Calculated properties

We ran TM on HfFeSb (space group P6<sub>3</sub>mc, #186) and found that its net spin moment is 0.3 μB per atom.

We ran PBEsol+SOC on Mn<sub>2</sub>PtPdNi<sub>2</sub> (space group P4/mmm, #123) (under 6 GPa) and found that its net spin moment is 1.5 μB per atom.

We ran OFR2 on MnPd2PtNi4 (space group P4/mmm) and found that its net spin moment is 0.9 μB per atom.

We ran DFT-r2SCAN on VGaF<sub>3</sub> (space group Pm-3m, #221) (-1% (001) biaxial strain) and found that its net spin moment is 0.0 μB per atom.